Computed values

Formula; Space group; Method; Calculated widest gap in the density of states around EF [eV]; Calculated electronic gap between occupied and empty levels [eV]
H2VO3; C2/c, No. 15; DFT-r2SCAN; 1.640; 0.967